DFT results

Formula; Case; Method; Remark; Excess energy per unit surface area vs. the bulk and free H2 molecules [J m⁻²]
4H-germanium; (0001) slab, 13.1 Å film, hydrogen-capped; r2SCAN meta-GGA; doubtful: it includes the strain energy of another functional's geometry; 0.292